First-principles data

Compound & Symmetry & Case & Functional & Calculated bandgap energy [eV] \\
\hline
tetragonal BaIr$_{2}$B$_{2}$ & I4/mmm & (101)-oriented surface, 11.1 Å film & PBEsol & 0.00 \\
triclinic Sn$_{2}$SiGeS$_{4}$Se$_{4}$ & P1 & - & HSE06+D3 & 1.04 \\